Computed values

r2SCAN+U+rVV10 predicts that FeMnRb2Br6 in C2/m has a magnetic moment of 0.10 μB/atom.
r²SCAN gives In4AuPd2Rh in R-3m a mean Bader charge (Rh) of -0.73 e, a mean Bader charge (Pd) of -0.56 e, a mean Bader charge (Au) of -0.84 e and a mean Bader charge (In) of 0.67 e.
r2SCAN+rVV10 gives YCsGeI6 in P312 a mean Bader charge (Cs) of 0.84 e, a mean Bader charge (Y) of 1.98 e, a mean Bader charge (Ge) of 0.80 e and a mean Bader charge (I) of -0.60 e.
r²SCAN gives AlScSi in Pnma a states at the Fermi level per eV per atom of its element (Sc 3d) of 0.48, a states at the Fermi level per eV per atom of its element (Al 3p) of 0.14 and a states at the Fermi level per eV per atom of its element (Si 3p) of 0.13.
r²SCAN predicts that AgBi2RuO6 in R3 has an electron effective mass of 2.60 m_e.
r2SCAN+rVV10 gives InSe2H in Pc a hole density of states mass of 1.3 m_e, an effective density of valence states at 300 K of 3.6e+19 per cm³ and a distance to the next valence band of 0.33 eV.
HSE predicts that TiCr2Li3S6 in C2/m has a theoretical band gap of 1.70 eV.
r²SCAN predicts that CaP2O6 in C2/c has an electrons per atom (filled shells, P 3p) of 1.1, a band centre from the valence band top (filled shells, P 3p) of -5.49 eV, an electrons per atom (filled shells, O 2p) of 5.1 and a band centre from the valence band top (filled shells, O 2p) of -2.64 eV.